Simulation summary

Crystal; Space group; Theory; G-modulus [GPa]; Young's modulus [GPa]; Poisson coefficient; Crystal density [g/cm3]; Inverse volume compressibility [GPa]; Ranganathan–Ostoja-Starzewski anisotropy index
Au₂SrGeSe₄; I222; r²SCAN+rVV10; 9.9; 27.0; 0.36; 6.84; 31.0; 2.0